Crystal  Case  Method  Remark  Log10 of the uptake rate on O-covered Ru over that on SiOCH (250 °C)  Log10 of the uptake rate on O-covered Ru over that on SiOCH (350 °C)
Ru(0001), with a quarter layer of O in hcp hollows (2×2) versus methylated amorphous SiO2 (a model of SiOCH), with 2.8 Si-CH3 and 1.4 OH per nm²  initial uptake of bis(ethylcyclopentadienyl)ruthenium with no inhibitor, gas-phase precursor at a pressure of 10 Pa  transition-state theory on r2SCAN+rVV10 (no better than guessing on published processes)  this method missed its lab check on sticking probabilities; first steps on ideal surfaces, not a film's selectivity; one patch of a glass that a learned potential made; the slab may have a lower form; this approach missed its lab check on selectivity; uptake on O-covered Ru may be too high; uptake on SiOCH may be too high  18.6  15.6